Calculated properties

Calculations on PtPdNi2Si2Ge2 (space group Pm, #6) with GGA-PBEsol yield a mean separation ⟨d⟩ between germanium and its 6 closest neighbors of 2.462 angstrom and a mean separation ⟨d⟩ between silicon and its 6 closest neighbors of 2.453 angstrom. With GGA-PBEsol, we obtain for Te2GeO6 (space group P21/c) a mean separation ⟨d⟩ between germanium and its 6 closest neighbors of 1.900 angstrom. With GGA-PBEsol, we obtain for ordered Sn0.5Ge0.5O2 (space group Pnc2, #30) a mean separation ⟨d⟩ between germanium and its 6 closest neighbors of 1.933 angstrom. Calculations on ordered TiSn0.5Ge0.5O4 (space group Immm, #71) with GGA-PBEsol yield a mean separation ⟨d⟩ between germanium and its 6 closest neighbors of 1.922 angstrom. Calculations on ordered Sn0.5Ge0.5ScSbS4 (space group C222, #21) with GGA-PBEsol yield a mean separation ⟨d⟩ between germanium and its 6 closest neighbors of 2.670 angstrom. Calculations on ordered ZrGe0.5Si1.5N4 (space group C2/m, #12) with GGA-PBE yield a mean separation ⟨d⟩ between germanium and its 6 closest neighbors of 2.088 angstrom and a mean separation ⟨d⟩ between zirconium and its 6 closest neighbors of 2.150 angstrom. Calculations on ordered Hf0.5Zr0.5GeO4 (space group P2, #3) with GGA-PBEsol yield a mean separation ⟨d⟩ between germanium and its 6 closest neighbors of 1.928 angstrom. With GGA-PBEsol, we obtain for ZrSiGe2O8 (space group P2/m, #10) a mean separation ⟨d⟩ between germanium and its 6 closest neighbors of 1.909 angstrom and a mean separation ⟨d⟩ between silicon and its 6 closest neighbors of 1.831 angstrom. Calculations on SnGeSi6O16 (space group C2/m) with GGA-PBEsol yield a mean separation ⟨d⟩ between germanium and its 6 closest neighbors of 1.902 angstrom and a mean separation ⟨d⟩ between tin and its 6 closest neighbors of 1.990 angstrom. Calculations on ordered Sn0.5Ge0.25Si0.25O2 (space group P2/m, #10) with GGA-PBEsol yield a mean separation ⟨d⟩ between germanium and its 6 closest neighbors of 1.917 angstrom and a mean separation ⟨d⟩ between tin and its 6 closest neighbors of 2.040 angstrom. With GGA-PBEsol, we obtain for ordered Sn0.75Ge0.25S1.25Se0.75 (space group P1, #1) a mean separation ⟨d⟩ between germanium and its 6 closest neighbors of 2.505 angstrom. With GGA-PBEsol, we obtain for ordered Hf0.5Ti0.5Ge0.5Si0.5O4 (space group Pm, #6) a mean separation ⟨d⟩ between germanium and its 6 closest neighbors of 1.912 angstrom and a mean separation ⟨d⟩ between titanium and its 6 closest neighbors of 1.951 angstrom. With GGA-PBEsol, we obtain for ZrSi2GeO8 (space group P2/m) a mean separation ⟨d⟩ between germanium and its 6 closest neighbors of 1.900 angstrom and a mean separation ⟨d⟩ between silicon and its 6 closest neighbors of 1.821 angstrom. With GGA-PBEsol, we obtain for SbGe2 (space group P2, #3) a mean separation ⟨d⟩ between germanium and its 6 closest neighbors of 2.799 angstrom. Calculations on ordered CdZnSi0.5Ge0.5S4 (space group C2/m, #12) with GGA-PBE yield a mean separation ⟨d⟩ between germanium and its 6 closest neighbors of 2.472 angstrom and a mean separation ⟨d⟩ between silicon and its 6 closest neighbors of 2.375 angstrom. Calculations on PtPd2NiGe4 (space group Pm) with GGA-PBEsol yield a mean separation ⟨d⟩ between germanium and its 6 closest neighbors of 2.533 angstrom.